DFT results

- MgIrGe (P4/nmm): MACE-MPA-0 (machine-learned potential) elastic constant C44 33.65 GPa, Poisson's ratio (Hill average) 0.307, longitudinal speed of sound in a polycrystal 4.402 km/s, transverse speed of sound in a polycrystal 2.322 km/s, elastic Debye temperature 299.3 K
- ScZr<sub>5</sub>Ru<sub>4</sub> (P4/mmm): PET-OMat-S (machine-learned potential) elastic constant C44 50.81 GPa, Poisson's ratio (Hill average) 0.297, longitudinal speed of sound in a polycrystal 4.908 km/s, transverse speed of sound in a polycrystal 2.639 km/s, elastic Debye temperature 330.8 K
- CsNa<sub>5</sub>Bi<sub>2</sub> (P3m1): DFT (LDA) elastic constant C44 5.50 GPa, Poisson's ratio (Hill average) 0.276, longitudinal speed of sound in a polycrystal 2.594 km/s, transverse speed of sound in a polycrystal 1.443 km/s, elastic Debye temperature 147.6 K
- Mg<sub>6</sub>CuZn (I4/mmm): PET-MAD-S 1.6 (machine-learned potential) elastic constant C44 42.32 GPa, Poisson's ratio (Hill average) 0.283, longitudinal speed of sound in a polycrystal 5.021 km/s, transverse speed of sound in a polycrystal 2.764 km/s, elastic Debye temperature 341.5 K
- Ti<sub>4</sub>FeZn (P4/mmm): MACE-MPA-0 (machine-learned potential) elastic constant C44 92.66 GPa, Poisson's ratio (Hill average) 0.303, longitudinal speed of sound in a polycrystal 6.231 km/s, transverse speed of sound in a polycrystal 3.312 km/s, elastic Debye temperature 442.4 K
- Hg<sub>2</sub>GeSiP<sub>4</sub> (I-4): MACE-MPA-0+D3(BJ) (machine-learned potential) elastic constant C44 36.26 GPa, highest zone-centre vibration of the computed cell 423.8 cm⁻¹, Poisson's ratio (Hill average) 0.354, longitudinal speed of sound in a polycrystal 4.524 km/s, transverse speed of sound in a polycrystal 2.148 km/s, elastic Debye temperature 258.6 K
- Co4PtNi (P6/mmm): PET-OMat-S (machine-learned potential) elastic constant C44 38.52 GPa, Poisson's ratio (Hill average) 0.333, longitudinal speed of sound in a polycrystal 5.024 km/s, transverse speed of sound in a polycrystal 2.515 km/s, elastic Debye temperature 368.0 K
- Ti<sub>4</sub>Cr<sub>3</sub>N<sub>7</sub> (I4mm): SevenNet-l3i5 (machine-learned potential) (remark: not the ground state) elastic constant C44 75.93 GPa, Poisson's ratio (Hill average) 0.320